DFT results

When Pd incorporated on the Ru sublattice (PdRu) in tetragonal Mo-Ru-Al compound Mo2RuAl5 (space group P4/mmm, No. 123) (sublattice concentration 1/4) is calculated with DFT (r2SCAN), the density of states within about 0.4 eV of the Fermi level is 0.551 states/eV per atom.
We ran DFT (r2SCAN) on tetragonal La2Au4Al3Si (lanthanum gold aluminum silicide) (space group P-4m2, No. 115) and found that its density of states within about 0.4 eV of the Fermi level is 0.467 states/eV per atom.
When P incorporated on the C sublattice (P(C)) in hexagonal V4SnC2Se (space group P-6m2, No. 187) (sublattice concentration 1/8) is calculated with HSE12, the density of states within about 0.4 eV of the Fermi level is 0.288 states/eV per atom.
When As incorporated on the Bi sublattice (AsBi) in rhombohedral Pd3Bi3Sb (palladium bismuth antimonide) (space group R-3, No. 148) (sublattice concentration 1/12) is calculated with DFT (r2SCAN), the density of states within about 0.4 eV of the Fermi level is 0.453 states/eV per atom.
When Y incorporated on the La sublattice (YLa) in orthorhombic La2Cu2O5 (lanthanum copper oxide) (space group Pbam, No. 55) (sublattice concentration 1/8) is calculated with HSEsol, the density of states within about 0.4 eV of the Fermi level is 0.178 states/eV per atom.
When Zr incorporated on the Ir sublattice (ZrIr) in trigonal IrGe4 (iridium germanide) (space group P3_121, No. 152) (sublattice concentration 1/6) is calculated with HISS, the density of states within about 0.4 eV of the Fermi level is 0.228 states/eV per atom.
When Pb incorporated on the In sublattice (PbIn) in hexagonal Ta4InC3 (tantalum indium carbide) (space group P6_3/mmc, No. 194) (Pb doping level: 16.7%) is calculated with DFT-PBEsol, the density of states within about 0.4 eV of the Fermi level is 0.294 states/eV per atom.
We ran DFT (r2SCAN) on Mg substituting for Ta in TaSi2 (space group P3112) (1 in 9) and found that its density of states within about 0.4 eV of the Fermi level is 0.260 states/eV per atom.
We ran DFT (r2SCAN) on a neutral La-on-Rh antisite in LaRhSiN (space group P4/nmm) (32-atom cell) and found that its density of states within about 0.4 eV of the Fermi level is 0.332 states/eV per atom.
When TiPt4Se10 (space group P-3m1) is calculated with HSE06+D3(BJ), the density of states within about 0.4 eV of the Fermi level is 0.123 states/eV per atom.
We ran MS-PBEl on Sb incorporated on the Si sublattice (SbSi) (next to 3 Co, 5 Hf and 1 Si) in monoclinic Hf3CoSi3 (hafnium cobalt silicide) (space group C2/m, No. 12) (Sb doping level: 5.56%) (remark: doubtful: the average over energy may be far from the value at the Fermi level itself, and can even change the other way) and found that its density of states within about 0.4 eV of the Fermi level is 0.505 states/eV per atom.
When a neutral Ir-on-Ga antisite (11-fold site) in ZrIrGa5 (space group P4/mmm) (28-atom cell) is calculated with hybrid DFT (HSE06), the density of states within about 0.4 eV of the Fermi level is 0.267 states/eV per atom.
When a neutral Zr-on-Zn antisite in Zr4ZnO2 (space group P21/m) (28-atom cell) is calculated with r2SCAN+SOC, the density of states within about 0.4 eV of the Fermi level is 0.486 states/eV per atom.
When Al incorporated on the Co sublattice (AlCo) (next to 12 Co) in Cr23C6-type Co23B6 (sublattice concentration 1/23) is calculated with DFT (r2SCAN), the density of states within about 0.4 eV of the Fermi level is 0.815 states/eV per atom, the spin polarisation near the Fermi level is -54.57 %, the net spin moment of the cell is 31.75 μB and the largest spin moment on one atom is 2.221 μB.
When Re incorporated on the Mo sublattice (ReMo) (site 2 of 2) in orthorhombic WTiMo2S8 (tungsten titanium molybdenum sulfide) (space group Pmm2, No. 25) (sublattice concentration 1/4) is calculated with HSE06+D3(BJ), the density of states within about 0.4 eV of the Fermi level is 0.134 states/eV per atom.
When Zr substituting for Ga in V2GaC (space group P63/mmc) (1 in 8) is calculated with r2SCAN+SOC, the density of states within about 0.4 eV of the Fermi level is 0.576 states/eV per atom.